Computed values

trigonal In4TeSe2S (space group No. 156), Vac_{In}[0] defect (site 3 of 4), 32-atom cell by vdW-DF2 (remark: doubtful) -> cell spin magnetic moment 0.492 μB, largest single-site spin moment (m_max) 0.059 μB
orthorhombic tin germanide SnGe2 (space group No. 44) by GGA-PBE -> ΔH_f 0.03 eV atom⁻¹
Li8BC7 (space group C2/m), far pair by PBE0@PBE (remark: doubtful) -> theoretical largest energy gap near the Fermi level 2.261 eV
LiSi2N3, (110)-cut slab, about 9 Å thick (on the ordered crystal's own axes), with Ag for the outermost Li by GGA-PBE -> electron affinity χ 2.78 eV